First-principles data

[r2SCAN] ordered TiGe0.25Si1.75 (space group No. 2): shear modulus = 110 GPa, Young's modulus = 259 GPa